r2SCAN gives a chlorine-for-tellurium substitution (site 1 of 3) in Cd5 Mg1 Te6 (P-4m2) (substitution level 1/12) a ΔE_sub of 0.56 eV.
r2SCAN+SOC gives a lutetium-for-titanium substitution in C11b Ti2Pd (substitution level 1/18) (remark: doubtful: it includes the strain energy of another functional's geometry) a ΔE_sub of 0.53 eV.
revTPSS gives Pt substituting for Ge in A15 Nb3Ge (Pm-3n) (1 in 8) (remark: doubtful: it includes the strain energy of another functional's geometry) a ΔE_sub of -0.18 eV.
PET-OMAD-S (machine-learned potential) gives As substituting for Cu in infinite-layer SrCuO2 (P4/mmm) (1 in 8) a ΔE_sub of -0.56 eV.
MACE-MPA-0 (machine-learned potential) gives a rhodium-for-titanium substitution in monoclinic Ba2TiO4 (substitution level 1/4) a ΔE_sub of 8.73 eV.
r2SCAN gives a gallium-for-zinc substitution (site 2 of 2) in Ca1 O3 Zn2 (P3m1) (substitution level 1/8) a ΔE_sub of -0.04 eV.
PBEsol predicts that a tungsten-for-germanium substitution in hexagonal Mn3Ge (P6_3/mmc) (substitution level 1/6) (remark: doubtful) has a ΔE_sub of 0.57 eV.
r2SCAN predicts that a lead-for-aluminum substitution (site 1 of 3) in Al4 Au3 Ca2 Mg1 (C222) (substitution level 1/12) has a ΔE_sub of 1.21 eV.